At the optPBE-vdW level, a neutral missing Ag atom (VAg) in Ca₂AgZn₂P₃ (#194) (48-atom supercell, referenced to the pure elements) (remark: doubtful: it includes the strain energy of another functional's geometry) shows a defect formation energy of -0.27 eV.